SnSi2GeO8 (C2); SevenNet-l3i5 (machine-learned potential); volume 16.3 Å^3/atom
cubic ThSc3As4 (Pm-3m); PET-MAD-S 1.6 (machine-learned potential); bulk elastic modulus 95 GPa
V2Mn (P-3m1), (0001) surface, 5.2 Å film; DFT-LDA (remark: doubtful); DOS within ~0.2 eV of E_F 1.305 states/eV per atom
monoclinic Si5C4Ge (Cm); vdW-DF2; DOS within ~0.4 eV of E_F 0.092 states/eV per atom
(110) bcc indium surface, 13.1 Å slab; PW91 (remark: doubtful: it includes the strain energy of another functional's geometry); surface energy γ 0.29 J/m2 [experiment: In (I4/mmm): mean surface energy 0.674 J/m² (high temperature, near melting point)]
rucklidgeite (PbBi2Te4); HSE06 hybrid DFT; calculated smallest valence-to-conduction band gap at the same k-point 0.820 eV
(100) β-gallia surface (C2/m), 11.9 Å slab; DFT (PBE); ionization potential (IP) 7.16 eV
ScAuGe (P4/nmm), (100) surface, 9.5 Å film; DFT (PBE); DOS within ~0.2 eV of E_F 0.388 states/eV per atom
Cu2InAlO4 (P-3m1), (10-10) surface, 13.3 Å film; PBE+D3(BJ) (remark: doubtful: it includes the strain energy of another functional's geometry); surface energy γ 0.71 J/m2
rhombohedral Pt3Pd2 (R-3m); DFT (PBEsol); DOS within ~0.2 eV of E_F 1.801 states/eV per atom
(10-11) rhombohedral tetraindium tritelluride surface (R-3m), 11.1 Å slab; DFT (PBEsol) (remark: doubtful); DOS within ~0.2 eV of E_F 0.333 states/eV per atom
(100) tetragonal zirconium trialuminide surface, 8.0 Å slab; EAM (force field); surface energy γ 1.02 J/m2